At the r2SCAN level, CaGa2As2 [R-3m] shows a hydrostatic pressure coefficient of the energy gap of 14.1 meV/GPa, a theoretical ∂Eg/∂(ln V) of -0.88 eV, a theoretical derivative of the smallest direct gap with respect to ln V of -4.46 eV and a B of 61.9 GPa. At the r2SCAN+rVV10 level, CdCu2SiTe2Se2 [Fmm2, no. 42] shows a principal component of the electric field gradient at the copper site of 0.62 ×10²¹ V/m², an EFG asymmetry parameter η at the Cu site of 0.27, a Cu quadrupolar coupling magnitude of 3.30 MHz, a highest pure quadrupole resonance frequency of copper of 1.67 MHz, a principal component of the electric field gradient at the cadmium site of 5.37 ×10²¹ V/m² and an EFG asymmetry parameter η at the Cd site of 0.55. At the r2SCAN+U level, NiYO3 [R-3c, no. 167] shows a worst-axis ρ0λ of 35.3 ×10⁻¹⁶ Ω m² and a degree of transport spin polarisation of 100 %. At the r2SCAN level, TiPd2Ge [I4/mmm, no. 139] shows a N(EF) of 0.28 per eV per atom.